Calculated properties

Compound; Symmetry; Functional; Result
α-NaFeO2-type SrHfN2; R-3m; r2SCAN meta-GGA; "ρ 8.56 g cm⁻³; energy above the convex hull of competing phases 17 meV per atom; cohesive energy of the solid 6.03 eV per atom"
monoclinic CoV2O5 (cobalt vanadium oxide); C2/c; r²SCAN+U; magnetic moment per atom 0.6 μ_B/atom
monoclinic RbFeSiO4; Cm; r²SCAN+U; ΔEf -2.4 eV per atom
SnBr2; C2/m; rVV10; magnetic moment per atom 0.0 μ_B/atom
trigonal Zr2CCl2; P-3m1; r²SCAN+rVV10; ΔEf -1.8 eV per atom
tetragonal CaB2S4; I-4; r2SCAN meta-GGA; high-frequency dielectric constant ε∞ (r2SCAN) 5.30
orthorhombic Ag5BiSe4 (silver bismuth selenide); Cmc21; r²SCAN+D4; "ρ 7.63 g cm⁻³; energy above the convex hull of competing phases 32 meV per atom"
rhombohedral AlHTe; R-3; r2SCAN meta-GGA; V/N 25 Å3/atom